Simulation summary

Task: estimate the GGA-PBEsol result for an Ag1 Ca4 Pt3(10-10) slab (R-3m) (5.7 Å film) (remark: doubtful: the cells may differ in a second way, such as a distortion that only some of them made, so their differences needn't come from the stated change).
Answer: surface energy 0.89 J/m2

Q: What does TM give for AgCu2Al4 (Fmm2)?
A: The density of states within about 0.4 eV of the Fermi level is 0.361 states/eV per atom.

Q: What does MACE-MPA-0 (machine-learned potential) give for Au2 Mn1 Zn1 (Fm-3m)?
A: The volume is 16.4 Å³/atom.

Q: What does BLYP give for In substituting for Sc (6-fold site) in Sc7Cl12 (R-3) (1 in 14) (remark: doubtful: it includes the strain energy of another functional's geometry)?
A: The substitution energy is 1.33 eV.

Q: What does r²SCAN give for an arsenic-for-silicon substitution in Rh1 Si2 Ti2 (P4/mbm) (1 in 12)?
A: The density of states within about 0.4 eV of the Fermi level is 0.502 states/eV per atom.

Q: What does r²SCAN give for a neutral zinc-on-magnesium antisite (site 2 of 3) in Hg1 Mg3 Te8 Zn4 (P3m1) (48-atom cell)?
A: The mean outward shift of the defect site's first shell of neighbours is -0.112 Å and the largest shift of a host atom is 0.125 Å.

Task: estimate the r²SCAN result for a neutral Al-on-Si antisite in CoAlSi (F-43m) (24-atom cell).
Answer: mean outward shift of the defect site's first shell of neighbours 0.060 Å and largest shift of a host atom 0.060 Å

Q: What does HSE give for an Ag1 Ba1 Bi1 Se3(010) slab (P2_1/m) (8.5 Å film)?
A: The electron affinity is 3.19 eV.

Q: What does HSE give for an As1 Bi1 Ca2 Cd1(110) slab (Cmc2_1) (8.6 Å film)?
A: The calculated smallest direct gap is 0.787 eV.

Q: What does DFT-LDA give for a Bi2 Ca2 Cd1(100) slab (Cmc2_1) (9.5 Å film)?
A: The calculated band gap is 0.21 eV.

Task: estimate the vdW-DF-C09 result for the (101) surface of Sr2La4Sn3O2 (I4/mmm) (9.7 Å film).
Answer: work function 2.04 eV

Q: What does HSE give for Pt substituting for Cu in stannite Cu2HgSnSe4 (I-42m) (1 in 8)?
A: The calculated gap between filled and empty levels is 0.000 eV.

Q: What does PBEsol+DMFT give for Ni1 Rh1 Sb2 Ti2 (R3m)?
A: The calculated band gap is 0.00 eV.

Q: What does rev-vdW-DF2 give for RuB (I41md)?
A: The density of states within about 0.2 eV of the Fermi level is 0.656 states/eV per atom and the mean Fermi velocity is 3.070 10⁵ m/s.

Q: What does GGA-PBEsol give for an O2 Pr2 Te1(100) slab (I4/mmm) (4.0 Å film)?
A: The work function is 3.08 eV.

Q: What does r²SCAN give for the (001) surface of Pd2Ag5 (C2/c) (3.7 Å film)?
A: The density of states within about 0.2 eV of the Fermi level is 0.415 states/eV per atom.

Q: What does SevenNet-l3i5 (machine-learned potential) give for a neutral Co-on-Si antisite in CaCo2SiP (I4mm) (25-atom cell, from the pure elements)?
A: The formation energy is 1.75 eV.

Q: What does r²SCAN give for an Al1 Au2(100) slab (Pnma) (13.6 Å film)?
A: The calculated band gap is 0.00 eV.
As measured, bulk Al1 Au2 (phase not stated) has a band gap of 0 eV (metallic, no gap).

Task: estimate the DFT-LDA result for ordered InP0.8Sb0.2 (I-4) (remark: doubtful: the gap is so narrow that the bands may be crossed or inverted).
Answer: calculated band gap 0.12 eV

Task: estimate the HSEsol result for a Ga1 Ti1 Zn1(11-20) slab (P-6m2) (4.2 Å film).
Answer: work function 4.81 eV

Task: estimate the GGA-PBEsol result for a neutral missing phosphorus atom (site 1 of 3) in ordered InP0.75Sb0.25 (P1) (32-atom cell, from the pure elements).
Answer: formation energy 2.38 eV

Q: What does r²SCAN give for Sn substituting for Ta in LaTaO4 (Cmc21) (1 in 4)?
A: The net spin moment of the cell is 1 μB and the largest spin moment on one atom is 0.664 μB.

Task: estimate the GGA-PBEsol result for a neutral missing indium atom (11-fold site) in Co1 Hf1 In5 (P4/mmm) (28-atom cell, from the pure elements).
Answer: formation energy 0.58 eV

Q: What does GGA-PBEsol give for the (100) surface of InGa4Sb5 (Imm2) (8.8 Å film)?
A: The ionization potential is 4.56 eV.

Task: estimate the r²SCAN result for a K2 Nb1 O4 Rb1(100) slab (I-42m) (11.8 Å film).
Answer: electron affinity 1.52 eV

Q: What does r²SCAN give for Ag1 Cu2 Ni1 (R3m) (remark: doubtful)?
A: The largest spin moment on one atom is 0.391 μB.

Q: What does r²SCAN give for a silicon-for-carbon substitution (next to 3 Ta and 3 V) in C2 Cr1 Ta1 V1 (R3m) (1 in 14)?
A: The lattice constant a is 3.041 Å, the lattice constant c is 20.54 Å, the mean distance from the doped site to its 6 nearest neighbours is 2.352 Å and the change in volume per atom is 2.961 %.

Task: estimate the r²SCAN result for a phosphorus-for-oxygen substitution (site 2 of 4) in Al4 Bi2 O9 (Pbam) (1 in 18).
Answer: calculated widest gap near the Fermi level 1.175 eV and calculated gap between filled and empty levels 0.000 eV

Q: What does HSE give for a Nb(10-10) slab (P6_3/mmc) (14.1 Å film)?
A: The calculated band gap is 0.00 eV.
In experiments on bulk Nb (Im-3m), the band gap is 0 eV (a metal, no gap).

Task: estimate the GGA-PBEsol result for Mg2Cd3Se4Te (Cm).
Answer: electron effective mass 0.10 m_e

Q: What does r²SCAN give for a film with its surfaces parallel to the (010) planes of B1 Pt2 (about 8 Å thick, with Au for the outermost Pt)?
A: The work function is 4.81 eV.

Task: estimate the optPBE-vdW result for As substituting for Te in Ag2ZnSnS3Te (P1) (1 in 4) (remark: doubtful: the moment doesn't fit the electron count, so bands are partly filled on this k-mesh).
Answer: net spin moment of the cell 0.896 μB and largest spin moment on one atom 0.179 μB